Within r2SCAN+rVV10, the reaction O-SiCl3* + OH → O-SiCl2(OH)* + Cl (ligand's substitution by a radical; following O-H* + SiCl4 → O-SiCl3* + HCl; the grafted Si is bonded to one O of the surface) on α-cristobalite SiO2(101) slab with 4.9 single Si–OH groups per square nanometer of surface (periodic cell with a 1.63 nm² cross section) (remark: charges from the smooth valence density) is found to have a Bader atomic charge on the reacting Si centre at the saddle point of 2.99 e, a Bader atomic charge on the reacting Cl centre at the saddle point of -0.60 e and a Bader atomic charge on the reacting O centre at the saddle point of -0.73 e.